Simulation summary

[DFT-r2SCAN] LiSr2ReO6 (space group I4/m): ε_inf = 4.35, min ω_opt(Γ) = 48 cm-1, ω_max(Γ) with LO–TO splitting = 836 cm-1
[r2SCAN, of the electrons alone, at long wavelengths] KNaSO4 (space group P3): refractive index (RI) = 1.501, refractive index anisotropy (Δn) = 0.007; vs experimental value: KNaSO4 (phase not stated): refractive index 1.49 (at 589 nm, in the basal plane)
[DFT-r2SCAN] Tc₂Zr (space group #141): E_f = -0.33 eV atom⁻¹
[DFT-r2SCAN] Bi₃Pt₂Ba₃ (space group #8): magnetic moment = 0.00 μ_B/atom
[DFT-r2SCAN] Th₂AsO₃ (space group #12): magnetic moment = 0.00 μ_B/atom
[r2SCAN+rVV10] WMg₃O₆ (space group #146): density ρ = 5.62 g cm⁻³, ΔE vs. competing phases = 22 meV atom⁻¹, E_coh = 5.90 eV atom⁻¹
[DFT-r2SCAN] Cu₄Ru₅Ti₆ (space group #139): density ρ = 8.40 g cm⁻³, ΔE vs. competing phases = 30 meV atom⁻¹, E_coh = 5.57 eV atom⁻¹, D(EF) = 0.36 per eV per atom
[r2SCAN+rVV10] PtMoS (space group P4/nmm): density ρ = 11.26 g cm⁻³, ΔE vs. competing phases = 250 meV atom⁻¹, E_coh = 5.51 eV atom⁻¹, D(EF) = 0.55 per eV per atom
[r2SCAN+rVV10] AlS (space group #160): electron band mass = 0.57 m0
[r2SCAN+rVV10] BiSrI (space group #129): energy width ΔE of the transparent range above the lowest plasmon resonance = 0.00 eV, hyperbolic bandwidth = 2.08 eV, C* = 48, L* value = 77, a* = 6, b* color value (+ yellow, − blue) = 48
[DFT-HSE06] TlNaTe₂ (space group #140): calculated Eg (direct) = 0.41 eV
[DFT-r2SCAN] CsCl-type AgMg: fraction of incident solar radiation absorbed by a flat surface = 18 %, plasmonic figure of merit −ε′/ε″ at 633 nm = 0.47, optical reflectivity at a wavelength of 633 nm = 63 %, luminous transmittance in daylight (10 nm film) = 19 %, reflectance difference between polarizations at 633 nm = 0 points, intermediate principal plasma energy normalized to the largest = 1
[DFT-r2SCAN] PtLiH (space group #123): room-temperature resistivity = 2.6 μΩ-cm
[DFT-r2SCAN] NiCoMnZr (space group #216): largest atomic magnetic moment = 3.88 μ_B, spontaneous magnetization = 1.21 T, modulus of the electron spin polarization P(EF) = 80 %, energy advantage of parallel spin alignment over the best alternative arrangement = 75 meV per magnetic atom
[DFT-r2SCAN] TiMgNa₂S₄ (space group #7): average volume per atom = 25.2 Å³/atom
[HSE06+D3] CuTe2I (space group P21/c): calculated Eg (direct) = 1.64 eV, density ρ = 6.40 g cm⁻³, ΔE vs. competing phases = -13 meV atom⁻¹; vs experimental value: optical gap 1.2 eV (single crystal, 298 K, spectral reflectance)
[DFT-r2SCAN] BeVO2(PO4) (space group P1): average volume per atom = 12.6 Å³/atom
[r2SCAN+rVV10] PbNi₂Lu₂ (space group #141): density ρ = 11.61 g cm⁻³, ΔE vs. competing phases = 10 meV atom⁻¹, E_coh = 4.94 eV atom⁻¹, D(EF) = 0.52 per eV per atom
[r2SCAN, of the electrons alone, at long wavelengths] BaB₂Se₆ (space group #64): refractive index anisotropy (Δn) = 0.167, refractive index (RI) = 2.435
[DFT-r2SCAN] Cd₂CaGe₂ (space group #139): density ρ = 5.95 g cm⁻³, E_coh = 2.68 eV atom⁻¹, D(EF) = 0.378 per eV per atom
[optB86b-vdW] SrHF (space group #131): average volume per atom = 16.3 Å³/atom
[DFT-r2SCAN] cubic perovskite MgRbF₃: density ρ = 4.14 g cm⁻³, ΔE vs. competing phases = -17 meV atom⁻¹, E_coh = 4.56 eV atom⁻¹
[r2SCAN+U] In3CrO6 (space group R3): largest atomic magnetic moment = 2.50 μ_B, spontaneous magnetization = 0.28 T, energy advantage of parallel spin alignment over the best alternative arrangement = 7 meV per magnetic atom
[DFT-HSE06] ordered SrSe₀.₅S₀.₅ (space group #166): magnetic moment = 0.00 μ_B/atom